## orthorhombic CsRbHgGeSe4 (space group I222)
r²SCAN results
formation energy per atom: -0.8 eV/atom

## trigonal B4P3Sb (space group P3m1), +1% uniaxial deformation along [1-100], cell otherwise fixed
PBEsol+D3(BJ) results
E(ε) − E(0): 1.114 meV/atom
uniaxial stress σ (positive in tension): 2.885 GPa

## tetragonal Ti8Fe2ZnCd (space group I4/mmm), uniaxial strain ε = +0.75% along [001]
r²SCAN results
a-axis lattice constant: 4.169 Å
c: 21.61 Å
calculated density: 5.945 g/cm3
average nearest-neighbor distance: 2.701 Å
shortest Fe nearest-neighbour distance: 2.552 Å
longest Fe–neighbour distance in the first coordination sphere: 2.554 Å

## akimotoite (magnesium metasilicate) (space group R-3), uniaxial strain ε = -1.5% along [1-100]
r²SCAN results
average transverse strain: 0.364 %

## tetragonal WOCl4 (tungsten oxytetrachloride) (space group I4), (001) plane strained biaxially by +0.5%
HSEsol results
calculated band gap Eg: 2.9 eV

## HfTiAl6 (space group P-6m2)
HSE results
cell volume per atom: 16 Å³/atom

## rhombohedral LaGaO3 (space group R-3c), -3% uniaxial strain along [0001]
DD-RSH-CAM results
calculated minimum direct energy gap: 6.610 eV
experiment: unstrained LaGaO3 (orthorhombic perovskite, Pnma): band gap = 4.4 eV

## tetragonal Nb2Ag (space group I4/mcm), in the unit cell of Nb2Pd
GGA-PBEsol results
calculated band gap Eg: 0.0 eV

## tetragonal V2Mn3 (space group I4/mmm)
GGA-PBEsol results
lowest optical-branch frequency at the BZ center (negative for an imaginary mode): 131.3 1/cm

## MoNi6Al (space group P4/mmm)
GGA-PBEsol results
formation energy per atom: -0.3 eV/atom

## trigonal CsLaS2O8 (space group P-3m1)
GGA-PBEsol results
remark: doubtful
hole effective mass (harmonic mean over directions): 2.630 m_e

## orthorhombic GeV3C3Sn (space group Amm2)
r²SCAN results
formation energy per atom: 0.3 eV/atom